## RbAgF4 (C2/m)
r2SCAN results
formation energy: -1.89 eV per atom

## K2PdTe2 (Immm)
r2SCAN results
formation energy: -0.95 eV per atom

## TiTaC2 (P63/mmc)
r2SCAN results
formation energy: -0.81 eV per atom

## VWSi (Pnma)
r2SCAN results
formation energy: -0.34 eV per atom

## Co2FeO3F (Ima2)
r2SCAN+U+rVV10 results
formation energy: -1.60 eV per atom

## NbCrB4 (P6/mmm)
r2SCAN results
formation energy: -0.57 eV per atom

## RhVCl6 (Fdd2)
PBE results
formation energy: -0.97 eV per atom

## Ru2VGe (Fm-3m)
r2SCAN results
formation energy: -0.42 eV per atom

## Li3Ti4O9 (C2/m)
r2SCAN results
formation energy: -3.00 eV per atom

## LuPt (Pm-3m)
r2SCAN results
formation energy: -1.33 eV per atom
experiment: LuPt (Pnma): formation enthalpy -236.8 kJ/mol (298 K, high temperature calorimetry)

## CrSi2P2Cl2 (Cm)
r2SCAN results
formation energy: -0.69 eV per atom

## barium zirconium borate (BaZr(BO3)2) (R-3)
r2SCAN results
formation energy: -3.18 eV per atom

## BaPbHgF6 (Imm2)
r2SCAN results
formation energy: -2.77 eV per atom

## InAlCm2O6 (P21/c)
r2SCAN results
formation energy: -3.05 eV per atom

## LiBi4CoO8 (P-1)
r2SCAN+U results
formation energy: -1.38 eV per atom

## KCu3Co4O12 (Im-3)
r2SCAN results
formation energy: -1.01 eV per atom

## KBa2ScS4 (Cmmm)
r2SCAN+rVV10 results
formation energy: -2.15 eV per atom

## BaCd(SO4)2 (R-3m)
HSE06 results
formation energy: -1.89 eV per atom

## Ru2AsP3 (Pm)
r2SCAN results
formation energy: -0.62 eV per atom

## EuTa2B6 (Immm)
r2SCAN results
formation energy: -0.58 eV per atom

## BaLa2Mo2O3N4 (I4/mmm)
r2SCAN+rVV10 results
formation energy: -1.99 eV per atom

## bismuth copper oxytelluride (BiCuOTe) (P4/nmm)
r2SCAN results
formation energy: -0.60 eV per atom

## RbCr2F6 (C2/c)
r2SCAN+U results
formation energy: -2.97 eV per atom

## Ga2SbAs (I-42d)
r2SCAN results
formation energy: -0.33 eV per atom